trigonal Ga4TeS3 (#156), -2.25% biaxial strain in the (0001) plane, other dimensions held by r²SCAN+D3(BJ) => computed smallest direct gap 0.592 eV
NbRhSn half-Heusler, -0.75% uniaxial strain along [111] by r²SCANh => computed smallest direct gap 1.597 eV
orthorhombic Cd4ZnSe2Te3 (#44) by DFT (PBEsol) => computed smallest direct gap 0.491 eV
tetragonal AlGaTe5 (#82) by DD-PBE0 => computed smallest direct gap 1.871 eV
orthorhombic InAlAsSb (#25) by GW (G0W0@HSE06) => computed smallest direct gap 1.057 eV
tetragonal CuGa3Sb2Te2 (#115) by hybrid DFT (HSE06) => computed smallest direct gap 0.692 eV
cubic LiZrPtIn (#216), -1% biaxial strain in the (001) plane by hybrid DFT (HSE06) => computed smallest direct gap 2.063 eV
rhombohedral CaIn2PbBr6 (#146), +1.5% uniaxial strain along [0001] by DFT (PBEsol) => computed smallest direct gap 2.895 eV